Computed values

When SnTiBa₂O₆ [P4/mmm] is calculated with LDA, the theoretical energy gap is 1.6 eV. We ran HSEsol on WTiO₅ [Pm] (on the lattice of HfWO5) and found that its theoretical energy gap is 1.8 eV. When EuCO₃ [R3m] is calculated with PBE, the theoretical energy gap is 0.4 eV. When GeO2 [I-4m2] is calculated with BLYP, the theoretical energy gap is 3.4 eV. In experiments on GeO2 (amorphous), the optical gap is 5.63 eV.